5-layer stack of BN in Ab Bc Ca Bc Cb stacking, stacking sequence read from the bottom up, capital letters denote anions by DFT-LDA (remark: not checked against measurements) -> mean on-site electrostatic potential of layer 2 with respect to that of layer 1 (layers labeled from the bottom) 163.4 mV, mean on-site electrostatic potential of layer 3 with respect to that of layer 2 (layers labeled from the bottom) 141.9 mV, mean on-site electrostatic potential of layer 4 with respect to that of layer 3 (layers labeled from the bottom) -139.5 mV, mean on-site electrostatic potential of layer 5 with respect to that of layer 4 (layers labeled from the bottom) -19.6 mV
single W atom adsorbed on the S side of free-standing 2H Janus WSSe monolayer by dielectric-dependent range-separated hybrid r2SCAN (remark: the same atoms are lower as another defect; such values missed their lab check) -> (0/-) charge transition level above the VBM 2.12 eV, (0/-) charge transition level below the CBM 0.65 eV, CTL (0/-1) w.r.t. vacuum -4.00 eV, (-/2-) charge transition level above the VBM 2.84 eV, (-/2-) charge transition level below the CBM -0.07 eV, CTL (-1/-2) w.r.t. vacuum -3.28 eV
InGaZnO₄ (space group P2/m, No. 10), Ag incorporated on the Ga sublattice, cation-ordered supercell, global-minimum configuration found per charge state by hybrid DFT (HSE06) (remark: the supercell may bias an open shell's anisotropy; not checked against measurements) -> variation in defect formation energy with Fermi level at the top of the valence band, charge state -1, isotropic volume change of -1.5% 140 meV, variation in defect formation energy with Fermi level at the top of the valence band, charge state -1, isotropic volume change of +1.5% -141 meV, E_form(ε_biax = -2%) − E_form(ε_biax = 0), (001) plane, q = -1, EF = EV 404 meV, E_form(ε_biax = +2%) − E_form(ε_biax = 0), (001) plane, q = -1, EF = EV -352 meV, change in defect formation energy at -1% strain under uniaxial stress along [100], charge state -1, Fermi level at the VBM 34 meV, change in defect formation energy at +1% strain under uniaxial stress along [100], charge state -1, Fermi level at the VBM -36 meV
[TaCl₆]− in water, six-coordinate octahedral, total spin 0 by B3LYP-D4/C-PCM with no outer waters -> highest harmonic vibrational frequency 363 cm^-1
two-atom system of uncharged Ca and Ta in free space, in the lowest electronic state located by scalar-relativistic r2SCAN -> highest occupied orbital eigenvalue εH at 1.3 Å -2.88 eV, highest occupied orbital eigenvalue εH at 1.4 Å -2.80 eV, highest occupied orbital eigenvalue εH at 1.5 Å -2.69 eV, highest occupied orbital eigenvalue εH at 1.6 Å -2.67 eV, highest occupied orbital eigenvalue εH at 1.8 Å -3.33 eV, highest occupied orbital eigenvalue εH at 2 Å -3.29 eV
non-crystalline Na₂Si₂O₅, reaction Si-O + H2O → Si-OH + H-O of one molecule with one Si-O bond, at one 1.57 Å bond of the attacked SiO4 unit, selected for low transition-state energy, the leaving O bound to 1 Si and 3 Na at 92°, 100° and 147° from the bond by r2SCAN+rVV10 (remark: this method missed its lab check on reaction energies; a learned potential made the glass; other bonds change too; the search is unsure in glasses with a metal; the attacked bond doesn't fully break) -> reaction free energy (25 °C, 1 bar of each gas) -0.26 eV, reaction free energy (400 °C, 1 bar of each gas) 0.39 eV, reaction free energy (900 °C, 1 bar of each gas) 1.21 eV
hydrogen-terminated silicon (111) with one hydrogen atom on each outermost silicon atom, N atom (in F2N; bonded to 2 F, and to Si of the surface) of reacted NF3 (split into F2N (on Si) and F (on Si)), surface coverage 0.87 nm⁻² by r2SCAN ΔSCF on r2SCAN+rVV10 geometries (remark: not checked against measurements; other products may be lower) -> initial-state component of the N 1s binding energy shift with respect to N coordinated by 3 F atoms in gaseous NF₃ -4.47 eV
the reaction HCOOH* → HCO* + OH* on Mo(110) precovered with 5.3 Br per nm², 1.12 nm² cell by rev-vdW-DF2 (remark: the layer rearranges into a higher form than its reference, and a lower one may exist) -> length of the breaking C-O bond in the transition state 1.87 Å, magnitude of the imaginary frequency at the transition state in the rigid-slab approximation 364 cm^-1, net Bader charge on the adsorbate in the activated complex -1.18 e, zero-point energy contribution to the forward activation barrier -0.07 eV
gaseous NiFCl, name: chlorofluoronickel by binary-encounter-Bethe (BEB) theory on Hartree-Fock orbitals with an ωB97M-V threshold (remark: not checked against measurements; Hartree-Fock's electronic state may differ from DFT's) -> total ionisation cross section σ_ion for 100 eV electrons 6.58 Å², total ionisation cross section σ_ion for 200 eV electrons 5.74 Å², total ionisation cross section σ_ion for 500 eV electrons 3.75 Å², total ionisation cross section σ_ion for 1000 eV electrons 2.40 Å²
gas-phase reaction ZrCp2H2 → ZrCp2H + H by PBE0-D3(BJ) -> Zr-H bond length to the leaving ligand in the reactant 1.861 Å, total Wiberg-Mayer bond order to the leaving ligand 0.81, inverse compliance constant of the breaking bond 147 N/m, Bader charge of the leaving ligand in the reactant -0.52 e, De to unrelaxed fragments 301 kJ mol⁻¹
polar o-phase of ZrO₂ (Pca2₁), (111) film, +2% biaxial strain, homogeneous switching with exchange of the polar and spacer layers by DFT (PBEsol) (remark: not checked against measurements; another path to the same state is lower) -> ΔEsw (switching barrier) 78.7 meV per formula unit
a-HfO₂ (6.7 OH/nm²), reaction O-H* + SiH3Me → O-SiH2Me* + H2 (SiH3Me = methylsilane), 1.19 nm² periodic slab, gas held at 10 Pa by transition-state theory on HSE06-D3(BJ)//r2SCAN+rVV10 (remark: not checked against measurements; one patch of a glass that a learned potential made; other bonds change too) -> kB T² d ln k_des/dT for the gaseous product at 250 °C 0.02 eV, log10 of the first-order rate constant for desorption of the gaseous product in s⁻¹ at 250 °C 12.7
F-for-O substitution in amorphous In-Zn oxide with 1 In to every 1 Zn, O site originally coordinated by two Zn at 1.87 and 1.95 Å and one In at 2.03 Å by hybrid DFT (HSE06) (remark: a learned potential made the glass; not checked against measurements; one site in one model) -> ΔE for filling V_O with ½F₂ (q = 0 → +1, EF = E_CBM, negative if favorable) -3.84 eV, ΔE for filling V_O with ½F₂ (q = +2 → +1, EF = E_CBM, negative if favorable) -4.02 eV
polar orthorhombic (Pca21) Hf0.5Zr0.5O2 with Al on 12.5% of the cation sites, Ce on 6.25% of the cation sites and compensating vacancies on 3.12% of the O sites, stress-free, one quasi-random Hf13Zr13Al4Ce2O62 cell, single domain, axis 1 the long one and 3 along the polarization as counted from fluorite by r2SCAN+rVV10 -> piezoelectric tensor component e33 at fixed internal coordinates 0.50 C/m², piezoelectric tensor component e33, internal-displacement contribution -2.61 C/m², C33 (clamped-ion) 429 GPa
gaseous SiH2(OtBu), name: (tert-butoxo)dihydridosilicon by ωB97M-V without VV10//ωB97X-D3(BJ) -> μ 1.68 D
Cl on the bare amorphous Al₂O₃ surface, coverage of 0.90 nm⁻² by r2SCAN+rVV10 (remark: one small patch, and a learned potential made the glass) -> length of the shortest adsorbate-to-surface Cl-Al bond 2.15 Å
H-transfer step from adsorbed SiH₂F₂ to the Ir(211) surface, SiH₂F₂* → SiHF₂* + H* by optB88-vdW//rev-vdW-DF2 (remark: the same calculation in rev-vdW-DF2 missed its lab check; it probably has a faster way to split; the saddle is mainly another motion than the bond's breaking) -> forward activation barrier from the adsorbed reactant 0.07 eV, Ea,app (from the gas-phase reactant) -0.31 eV
freestanding Hf₀.₅Zr₀.₅O₂ membrane with (210) faces and 8 cation layers, derived from the antipolar orthorhombic Pbca polymorph, bare slab with cations ordered in alternating Hf and Zr planes, Miller indices for a 10.0 × 5.2 × 5.1 Å cell by r2SCAN+rVV10 (remark: not checked against measurements) -> d_1,2 (cation layers numbered from the higher-E_vac surface) 1.282 Å, d_2,3 (cation layers numbered from the higher-E_vac surface) 2.236 Å, d_3,4 (cation layers numbered from the higher-E_vac surface) 1.475 Å, d_4,5 (cation layers numbered from the higher-E_vac surface) 2.124 Å, d_5,6 (cation layers numbered from the higher-E_vac surface) 1.474 Å, d_6,7 (cation layers numbered from the higher-E_vac surface) 2.234 Å
reaction AlH2(acac)* → AlH(acac)* + H* on Ni(111), acac: acetylacetonate by harmonic transition-state theory on optB88-vdW//rev-vdW-DF2 (remark: the same calculation in rev-vdW-DF2 missed its lab check on barriers; a bond is so stretched that an adsorbate may be little more than its pieces; a pose with a barely broken bond is lower) -> log10 of the forward rate constant in s⁻¹ at 200 °C 12.9, log10 of the forward rate constant in s⁻¹ at 300 °C 12.9, log10 of the forward rate constant in s⁻¹ at 400 °C 12.9
wurtzite AlN (space group P6₃mc, No. 186), Fe incorporated on the Al sublattice by hybrid DFT (HSE06) (remark: this method missed its lab check on levels) -> photoluminescence linewidth at room temperature for recombination of a valence-band hole with the defect in charge state -1 0.59 eV
bare W(110) surface, C atom (in C4H10Ga; bonded to 2 H, C and Ga) of reacted GaEt3 (split into C4H10Ga (on W) and C2H5 (on W)), surface coverage 0.88 nm⁻² by RPBE ΔSCF on r2SCAN+rVV10 geometries (remark: its lab check passed, but had no case like this; other products may be lower) -> C 1s core-electron binding energy (CEBE) from EF on a scale anchored to one measured line 283.69 eV
diamond-cubic Ge, Ti at a substitutional site, M_tot = 1 μ_B at q = -1, M_tot = 2 μ_B at q = -2, metastable state at q = -1 by HISS (remark: it has rearranged away from the named sites; a lower state was found; this level is far from its measurements; such values missed their lab check) -> E_abs for electron photoemission to the conduction band from q = -2 (vertical) 0.10 eV, vertical photoluminescence energy for hole capture at charge -2 0.96 eV
a free-standing (11-20) film of 10 cation layers cut from wurtzite (P63mc) ZnO, with 1 × (O replaced by NH) on each face per 29 Å² cell by one-shot HSE06 on r2SCAN+rVV10 orbitals and geometries (remark: not checked against measurements) -> surface energy γ (mean of both faces, relative to the crystal and free NH3 and H2O at 0 K) 1.23 J/m², energy relative to the bulk wurtzite (P63mc) phase and free NH3 and H2O at 0 K 222.5 meV per cation, E_sub per O replaced by NH (referenced to the clean slab, NH₃ consumed, H₂O formed, negative if favored) 0.337 eV
oxidation of the Ge–Si bond in Ge(OSiH₃)₂(SiH₃)-SiH₃ (a cluster model of native-oxide-covered SiGe) by aqueous peracetic acid, 3 additional explicit water molecules, 1 M etchant, stepwise oxidation by LC-ωPBE-D3(BJ)/SMD//B3LYP-D4 (remark: this method missed its lab check; the change with temperature is unreliable; ωB97M-V's barriers for Ge and SiGe are far above those from measured etch rates) -> log10 of the reaction rate per bond in 1/s from the Eyring equation at 80 °C with 1 M etchant -3.2